Computed values

N in the Σ = 5 (310) symmetric tilt boundary of fcc Cu, tilt axis [001], interstitial, 4.95 solute atoms per nm² by r2SCAN => minimum N–Cu separation 1.86 angstrom, Bader charge of the N solute -1.26 e, additional expansion perpendicular to the boundary plane vs. the clean boundary 0.37 angstrom